Simulation summary

Crystal & System & Method & Remark & Result \\
\hline
Fm-3m ErSb(100) on P4mm BaTiO3(100) & - & r2SCAN+rVV10 with HSE06 band edges & this method failed a lab check: a barrier's change between two metals on one substrate; 4f levels left out & electron barrier height 0.06 eV; hole barrier height 3.22 eV \\
Mg substituting for Al, Ga or In at the In0.5Al0.5As/In0.5Ga0.5As(001) interface & incorporated dose: 1.44x10^14 at/cm2 & DFT (r2SCAN) & - & energy at the In site in bulk In0.5Ga0.5As relative to the main interface site 0.08 eV; energy at the Ga site in bulk In0.5Ga0.5As relative to the main interface site -0.03 eV; energy on the Ga site in the eighth atomic layer of In0.5Ga0.5As relative to the main interface site -0.03 eV; relative energy for In-site substitution in the fourth In0.5Ga0.5As atomic layer (main interface site = 0) 0.11 eV; relative energy for Ga-site substitution in the fourth In0.5Ga0.5As atomic layer (main interface site = 0) 0.00 eV; relative energy (Ga site in the 2nd atomic layer of In0.5Ga0.5As vs. main interface site) 0.00 eV \\
ZrSi2(001) on a trigonal GeO2(10-10) substrate & - & r2SCAN+rVV10 with HSE06 band edges & this method failed a lab check: a barrier's change between two metals on one substrate & electron barrier height 0.43 eV; hole barrier height 5.00 eV \\
R-3m As(0001) on P63/mmc Ti3AlC2(0001) & - & r2SCAN+rVV10 & - & separation work 2.31 J/m²; minimum distance across the interface d_min 2.49 Å; contact potential -0.53 eV \\
AlGaN2(100) [wurtzite (11-20)]/HfSiO4(110) & - & r2SCAN+rVV10 with HSE06 band edges & - & valence-band edge of the film above that of the substrate 2.24 eV; conduction-band edge of the film above that of the substrate -0.66 eV \\
TiGa3(112) on a ferroelectric orthorhombic ZrO2(100) substrate & - & r2SCAN+rVV10 with HSE06 band edges & this method failed a lab check: a barrier's change between two metals on one substrate & electron barrier height 1.16 eV; hole barrier height 4.34 eV \\
F-terminated diamond(001) covered by ZrCr2 & - & DFT (r2SCAN) & - & interfacial energy -1.59 J/m² \\
Pd20Te7(01-12) on an orthorhombic BaTiO3(100) substrate & - & r2SCAN+rVV10 with HSE06 band edges & this method failed a lab check: a barrier's change between two metals on one substrate & electron barrier height 0.50 eV; hole barrier height 3.02 eV \\
InGaAs2(001) covered by ZrCr2 & - & DFT (r2SCAN) & - & interfacial energy -0.10 J/m² \\
VPt on GaSb(001) & - & r2SCAN with HSE06 band edges & this method failed its lab check & electron barrier height 0.37 eV; hole barrier height 0.17 eV \\
GaN(000-1) covered by TiCo2Ga & - & DFT (r2SCAN) & - & interfacial energy 0.73 J/m² \\
AgCd2GaS4(100)/LiI(100) & - & r2SCAN+rVV10 with HSE06 band edges & - & valence-band edge of the film above that of the substrate 0.49 eV; conduction-band edge of the film above that of the substrate -2.25 eV \\
Si(111) covered by ZnO(0001)A, fit 2 & - & r2SCAN+rVV10 & - & separation work 2.52 J/m²; closest atomic contact across the interface 1.62 Å; interfacial dipole shift 0.85 eV \\
substitutional C on the Si site at the Ti5Si3(10-11)/Si(001) interface & incorporated dose: 1.69x10^14 at/cm2 & DFT (r2SCAN) & another sort of site lies lower; the contact is strongly strained; a lone dopant may differ; an idealized interface; this method failed its lab check & segregation energy relative to bulk silicon -1.03 eV; segregation energy E_seg from the Ti5Si3 interior -1.10 eV; relative solute energy in bulk Ti5Si3 (solute in bulk Si taken as zero) 0.08 eV \\
monolayer α-In2Se3 (octahedral In down) on AuIn2(111) & - & r2SCAN+rVV10 & - & unrelaxed work of adhesion 0.606 J/m²; monolayer–substrate separation 2.523 Å; work function Φ of the contact 4.233 eV; sheet-induced vacuum level shift -0.401 eV \\
Pm-3m YAg(110) on I41/amd TiO2(101) & - & r2SCAN+rVV10 with HSE06 band edges & this method failed a lab check: a barrier's change between two metals on one substrate & electron barrier height 0.07 eV; hole barrier height 3.52 eV \\